| crystal | space group | system | theory | remark | work function φ [eV] | measured |
|---|---|---|---|---|---|---|
| La3PSe2 (001) surface | Immm | 19.2 Å thin film | r²SCAN | - | 2.38 | - |
| YFe2GeP | I4mm | (100) surface, 3.9 Å film | LDA | - | 4.35 | - |
| V6Au | - | film with its surfaces parallel to the (10-10) planes, film thickness ~10 Å, {541}-oriented with respect to the parent cubic axes, Mn in place of the outermost V | BEEF-vdW | - | 4.64 | - |
| Rh5Pt2 (101) surface | I4/mmm | 8.0 Å thin film | SOGGA | - | 4.90 | - |
| Sc5CO5 | C2/m | (100) surface, 14.2 Å film | r²SCAN | - | 2.04 | - |
| YbAu2 (110) surface | I4/mmm | 7.8 Å thin film | PBEsol | - | 3.55 | - |
| FeNb2S6 | - | Se dopant on a S site (site 1 of 3) in a sheet, substitution level 1/18 | r²SCAN+rVV10 | doubtful | 5.62 | - |
| Hf2Ta2CN3 | P-3m1 | (11-20) surface, 7.7 Å film | r²SCAN+D3(BJ) | - | 4.25 | - |
| V2GaC MAX phase (11-20) surface | - | 7.3 Å thin film | HSE06 | - | 3.66 | - |
| W4Ni3 (010) surface | Cm | 6.6 Å thin film | WC | doubtful: the cell's symmetry or starting geometry may have kept it from a lower structure | 3.92 | - |
| PdIn | - | film with its surfaces parallel to the (001) planes, roughly 10 Å in thickness, outermost In sites occupied by Cd | GAM | - | 4.22 | - |
| Tb2O3 | P-3m1 | (0001) surface, 11.5 Å film | r²SCAN | doubtful: the cells may be in different spin or electronic states, so their differences needn't come from the stated change | 3.47 | Tb2O3 (Ia-3): work function 2.1 eV (apparent (Richardson) work function, thermionic emission) |
| V3Mo (001) surface | Cmcm | 8.6 Å thin film | r²SCAN | - | 4.78 | - |
| La2Au4Ag3 (001) surface | Fmmm | 7.2 Å thin film | HSE06 | doubtful | 3.68 | - |
| NaBa2RuO6 (110) surface | Fm-3m | 8.7 Å thin film | r²SCAN+rVV10 | - | 4.84 | - |
| Cr2Rh5 | - | film with its surfaces parallel to the (001) planes, ~10 Å slab cut parallel to the {11-23} planes of the hexagonal parent structure | rev-vdW-DF2 | - | 4.75 | - |
| TiRu2Ni3Al4 (110) surface | P4mm | 8.4 Å thin film | PBEsol | - | 4.68 | - |
| MnCoPtGa (110) surface | F-43m | 6.3 Å thin film | HSE06 | doubtful | 4.58 | - |
| HgSnBi2 | - | (11-20) film, about 9 Å thick ({110} on the underlying cubic axes), with Cd for the outermost Hg | HISS | - | 4.44 | - |
| YPt3As (100) surface | I4mm | 4.0 Å thin film | HISS | - | 4.03 | - |
| TiAl5 (010) surface | C2/m | 12.8 Å thin film | PBEsol | - | 3.99 | - |
| Zr2PtNi2 (100) surface | P4/mbm | 10.3 Å thin film | vdW-DF3-opt1 | - | 3.91 | - |
| ZrNiGa | P-62m | (10-10) surface, 17.7 Å film | r²SCAN+SOC | - | 3.81 | - |
| Mg6Pt5Ag (001) surface | P2/m | 20.5 Å thin film | vdW-DF3-opt2 | - | 4.46 | - |
| La2AgCu (100) surface | Pmn2_1 | 7.0 Å thin film | r²SCAN+SOC | - | 3.07 | - |
| Ta8Rh | I4/mmm | (100) surface, 9.7 Å film | r²SCAN+SOC | - | 3.91 | - |
| Ti3Co2Ga3 | P-62m | (10-10) surface, 22.8 Å film | r²SCAN+rVV10 | - | 4.16 | - |
| TaNbIn (100) surface | I4mm | 6.9 Å thin film | PBEsol | - | 3.66 | - |
| Sc3RhAl3Si2 (10-10) surface | P-62m | 17.1 Å thin film | HSE06 | - | 3.47 | - |
| Y3IrAg2 (10-10) surface | P-3m1 | 12.8 Å thin film | vdW-DF-C09 | - | 2.87 | - |
| WPt5Cu4 (110) surface | P4/mmm | 5.9 Å thin film | r²SCAN | - | 5.21 | - |
| Ti2PtSi2 (100) surface | P4/mbm | 15.4 Å thin film | r²SCAN+SOC | - | 3.95 | - |